DFT results

According to DFT (PBEsol), CrPd6Zn [P4/mmm] (spins 120° spiral) has a maximum local spin moment of 2.502 μB.